DFT results

Task: estimate the r²SCAN result for the (20-1) facet of potassium yttrium copper selenide K2Y4Cu4Se9 [C2/m] (outermost layer K, subsurface a half layer of Se, Se, Cu and YCu).
Answer: tensile surface stress τ averaged over in-plane directions -0.1 N/m

Q: What does r²SCAN give for the (301) facet of palladium germanide Pd8Ge [I4/mmm] (outermost layer Pd8Ge, subsurface Pd8Ge)?
A: The tensile surface stress τ averaged over in-plane directions is 2.4 N/m.

Q: What does r²SCAN give for B20 rhodium monosilicide(100) surface (outermost layer RhSi, subsurface RhSi)?
A: The tensile surface stress τ averaged over in-plane directions is 2.3 N/m.

Q: What does r2SCAN+rVV10 give for the (100) facet of lead titanium oxide Pb2Ti3O8 [C2/m] (outermost layer Pb, subsurface O)?
A: The tensile surface stress τ averaged over in-plane directions is 0.7 N/m.

Q: What does r²SCAN give for the (10-10) facet of scandium selenide Sc8Se [P-62m] (outermost layer a half layer of Sc2Se, subsurface Sc)?
A: The tensile surface stress τ averaged over in-plane directions is 0.5 N/m.

Task: estimate the r²SCAN result for the (001) facet of Pt-Cu-In compound PtCuIn4 [P4/mmm] (outermost layer a half layer of Cu, subsurface 2 In).
Answer: tensile surface stress τ averaged over in-plane directions -0.2 N/m

Q: What does r²SCAN give for the (001) facet of Ba-Pb compound BaPb [Cmcm] (outermost layer a half layer of BaPb, subsurface BaPb)?
A: The tensile surface stress τ averaged over in-plane directions is 0.5 N/m.

Task: estimate the r²SCAN result for Sc4TeSe(100) surface [P21/m] (outermost layer Sc, subsurface Sc and Se).
Answer: tensile surface stress τ averaged over in-plane directions -0.2 N/m

Q: What does r²SCAN give for the (0001) facet of Au-Al-Sn compound Au2Al2Sn [P63/mmc] (outermost layer a half layer of Sn, subsurface Au)?
A: The tensile surface stress τ averaged over in-plane directions is -0.1 N/m.

Q: What does r²SCAN give for the (111) facet of cobalt tin boride Co3SnB [Pm-3m] (outermost layer a half layer of B, subsurface Co3Sn)?
A: The tensile surface stress τ averaged over in-plane directions is 2.7 N/m.

Task: estimate the r²SCAN result for the (31-1) facet of strontium copper hafnium sulfide Sr2Cu2HfS5 [C2/m] (outermost layer Cu, subsurface SrS).
Answer: tensile surface stress τ averaged over in-plane directions 0.7 N/m

Task: estimate the r²SCAN result for beta-iron monoboride(210) surface (outermost layer B, subsurface Fe).
Answer: tensile surface stress τ averaged over in-plane directions 4.5 N/m